Calculated properties

Q: What does r2SCAN+rVV10 give for the (1 0 1) chalcopyrite magnesium silicon nitride surface (I-42d)?
A: The γ_surf is 2.90 J/m2.

Task: estimate the r2SCAN result for TiW3Cu (P4/nmm).
Answer: average volume per atom 15.1 Å³/atom

Q: What does r2SCAN give for Fe3Co2NiSi2 (Amm2)?
A: The site magnetic moment (max.) is 2.64 μB, the J_s is 1.42 T, the magnitude of the spin polarization at the Fermi level is 21 % and the energy advantage of parallel spin alignment over the best alternative arrangement is 23 meV per magnetic atom.

Q: What does HSE06 give for monoclinic K3Bi3Ti4V2O18 (Pm)?
A: The calculated E_gap is 3.15 eV.

Task: estimate the r2SCAN+rVV10 result for L21 Ru2ZrSn.
Answer: bulk elastic modulus 215 GPa

Task: estimate the r2SCAN+D4 result for diyttrium carbide electride.
Answer: heat of formation -0.42 eV per atom

Q: What does HSE06+D3 give for orthorhombic GaSCl (Pmn21)?
A: The net magnetic moment μ is 0.00 μB per atom.

Task: estimate the r2SCAN result for the (1 0 0) orthorhombic LiGa2 surface (Cmmm).
Answer: γ_surf 0.51 J/m2

Task: estimate the HSE06 result for trigonal Li2CaO2 (P-3m1) (temperature: 300).
Answer: HSE06 BTE lattice thermal conductivity κ_L in the best-conducting direction at 300 K 8.70 W m⁻¹ K⁻¹, HSE06-BTE average κ_lat at 300 K with no isotope scattering 8.51 W m⁻¹ K⁻¹, 4ph share of the total scattering rate of heat-carrying phonons at 300 K (HSE06 phonon BTE) 7.9 %, phonon mean free path at 50% cumulative lattice thermal conductivity at 300 K (BTE, HSE06) 22.0 nm, HSE06 lattice thermal conductivity in the a direction at 300 K from the phonon BTE 8.70 W m⁻¹ K⁻¹ and HSE06 phonon thermal conductivity in the b direction at 300 K from Boltzmann transport theory 8.70 W m⁻¹ K⁻¹

Task: estimate the r2SCAN result for the (2 1 0) cubic LiAu2Sn surface (Fm-3m).
Answer: γ_surf 0.63 J/m2

Task: estimate the HSE06 result for rhombohedral Li4Zr3S8 (R-3m).
Answer: calculated min. direct gap 1.92 eV and calculated E_gap with SO coupling 1.88 eV

Task: estimate the Slack's formula on r2SCAN+U's elastic constants result for rhombohedral AlTi(BO3)2 (R-3).
Answer: lattice thermal conductivity estimated with the Slack equation at 300 K 21.3 W m⁻¹ K⁻¹

Q: What does r2SCAN+U give for monoclinic Li5V3O8 (C2/m)?
A: The site magnetic moment (max.) is 1.33 μB, the J_s is 0.00 T and the energy advantage of parallel spin alignment over the best alternative arrangement is -16 meV per magnetic atom.

Task: estimate the PBEsol result for Rb6BaSnNb6O21 (R3).
Answer: theoretical density 5.90 g/cc and formation energy with respect to competing phases 24 meV atom⁻¹

Task: estimate the Meep, on r2SCAN+rVV10 with the gap of HSE06 result for monoclinic CdZn3Sb8O16 (C2).
Answer: extinction ratio of the wire grid at 193 nm 40.2 dB and WGP transmittance at 193 nm 28 %

Q: What does r2SCAN give for tetragonal AuBS2 (I-42d)?
A: The heat of formation is -0.13 eV per atom.

Task: estimate the r2SCAN result for the (110) surface of LiMnCuAl (F-43m).
Answer: γ_surf 1.38 J/m2

Q: What does HSE06 give for SrLu3AlSiO9 (P21/c)?
A: The calculated min. direct gap is 5.91 eV.

Q: What does r2SCAN+rVV10 give for Ti2ZnO (P63/mmc)?
A: The heat of formation is -1.46 eV per atom.

Task: estimate the GW (G0W0@r2SCAN) result for tetragonal Be2GeSiN4 (P-4m2) (start: r²SCAN).
Answer: calculated E_gap 5.35 eV

Q: What does MPB, on r2SCAN+rVV10 with the gap of HSE06 give for MoSi2N4 (P63/mmc)?
A: The minimum pitch between two waveguides at 1550 nm is 1292 nm.

Task: estimate the phonons alone in r2SCAN, at 300 K result for TiBe2C2 (P-3m1) (spin-orbit: if heavy).
Answer: phonon-limited electrical resistivity at 300 K (r2SCAN, including any spin-orbit correction) 18.44 micro-ohm cm and conduction-electron mean free path at 300 K calculated with r2SCAN plus any correction for spin-orbit interaction 18.2 nm

Task: estimate the r2SCAN result for Ac4SbS3 (C2/m).
Answer: polarization contrast in reflectance at 555 nm 3 points

Task: estimate the r2SCAN result for tetragonal Li4NiH4 (P42/n).
Answer: average volume per atom 8.4 Å³/atom

Q: What does r2SCAN give for LaMgCo (Cmcm)?
A: The average volume per atom is 24.4 Å³/atom.

Task: estimate the r2SCAN result for the (10-17) surface of RbAuZn2 (R3m).
Answer: γ_surf 0.52 J/m2

Task: estimate the r2SCAN result for rhombohedral Y2Mn3Fe (R-3m).
Answer: net magnetic moment μ 0.00 μB per atom

Q: What does r2SCAN+rVV10 give for trigonal CaV2W4S12 (P-31m)?
A: The bulk elastic modulus is 63 GPa.

Q: What does r2SCAN give for KP3 (P1)?
A: The net magnetic moment μ is 0.00 μB per atom.

Task: estimate the r2SCAN result for V5Si3 (I4/mcm).
Answer: bulk elastic modulus 203 GPa

Q: What does DD-RSH-CAM with spin-orbit coupling give for monoclinic Zn10Ni3O16 (C2/m)?
A: The calculated E_gap is 2.71 eV.

Q: What does r2SCAN give for tetragonal ZnSc6N4 (I4/mmm)?
A: The shear modulus is 107 GPa and the Young's modulus of elasticity is 258 GPa.